Simulation summary

Crystal & Symmetry & Theory & ΔH$_f$ [eV/atom] \\
\hline
CdBe$_2$Ge$_2$ & P4/nmm, no. 129 & PBE & 0.3 \\